Calculated properties

SnPbSe2, free-standing 2D crystal, 2L, θ = 180°, Pb atop Se | rVV10 | density of states within about 0.2 eV of the Fermi level 0.319 states/eV per atom | binding energy of the two layers 0.456 J/m²
nickel(II) telluride, free-standing 2D crystal, parallel-stacked bilayer, Te on top of Ni | DFT (LDA) | density of states within about 0.2 eV of the Fermi level 0.801 states/eV per atom
ordered Sn0.5Ge0.5Te, free-standing 2D crystal, bilayer, parallel stacking, Sn above subsurface Te | vdW-DF2 | density of states within about 0.2 eV of the Fermi level 0.228 states/eV per atom
SnNi2Te2, free-standing 2D crystal, 2L, θ = 180°, Te atop Ni | r2SCAN+D3(BJ) | density of states within about 0.2 eV of the Fermi level 0.537 states/eV per atom | binding energy of the two layers 0.488 J/m²